Task: estimate the r2SCAN+rVV10 result for cubic CaNaP (F-43m).
Answer: formation energy -0.99 eV/atom